Simulation summary

[r²SCAN] Ni3RhCu in P21/m, monoclinic: V/N = 11.5 Å³/atom
[r²SCAN] Fe5Co6Zn in Immm, orthorhombic: V/N = 11.4 Å³/atom
[r²SCAN] Tb2ZrSe5 in Pnma, orthorhombic: V/N = 23.5 Å³/atom
[r2SCAN+U] Tl2LaCu3F12 in P-1, triclinic: V/N = 14.8 Å³/atom